First-principles data

1. NaTlZn2F6 (Pmm2): GGA-PBEsol compression modulus 76 GPa
2. Ni12Sn3Sb (Pmm2): MACE-MPA-0 (machine-learned potential) compression modulus 165 GPa